formula; space group; method; result
Fe5SiO8; R3m; r2SCAN+U; "ρ_calc 4.97 g/cc; energy relative to the most stable decomposition products 35 meV per atom"
irarsite (IrAsS); P213; r2SCAN meta-GGA; volume per atom 16.4 Å³ per atom